Simulation summary

- CuZn (101̄0) (No. 166), 4.5 Å film: GGA-PBEsol ⟨d_NN⟩ 2.446 angstrom, film thickness (nucleus to nucleus) 4.153 angstrom, minimum interatomic distance 2.436 angstrom
- In₂GaAlN₄ (010) (No. 8), 8.4 Å film: GGA-PBE ⟨d_NN⟩ 1.955 angstrom, film thickness (nucleus to nucleus) 6.986 angstrom, minimum interatomic distance 1.820 angstrom